First-principles data

r²SCAN+rVV10 run on cryolite-type FeNa₃F₆, Mn dopant on a Fe site (Mn_Fe), 1 in 4 finished: net spin magnetization integrated over the cell = 19 μB, largest local spin magnetic moment μ_spin = 4.166 μB
DFT (PBEsol) run on ordered Mg₀.₄Cd₀.₆S₀.₂Te₀.₈ (Cm), Be dopant on a Mg site (Be_Mg), 1 in 6 finished: substitutional energy = 1.14 eV